DFT results

| crystal | method | ΔE<sub>f</sub> [eV per atom] |
|---|---|---|
| tavorite LiVPO<sub>5</sub>H | r2SCAN | -2.35 |